Within DFT-HSE06, Sc2NiAlO6 [R3] is found to have a maximum local spin moment of 1.202 μ_B. Within DFT-HSE06, Cu3Se2 [R32, #155] (+2.4% biaxial strain in the (0001) plane) is found to have a calculated VBM–CBM gap of 0.00 eV. Within DFT-PBEsol, Li2Pb2Se3 [C2/m, #12] is found to have a shear sound speed (polycrystalline) of 1.540 km s⁻¹ and a Debye temperature from elastic constants of 174.3 K. Within DFT-PBEsol, TiMo4Al [C2/m, #12] (+1.5% uniaxial strain along [001]) is found to have an electronic DOS in a window of about ±0.2 eV centered on the Fermi energy of 0.833 states/eV per atom, a strain energy per atom of 2.526 meV per atom and a uniaxial stress (+ tensile, − compressive) of 3.610 GPa.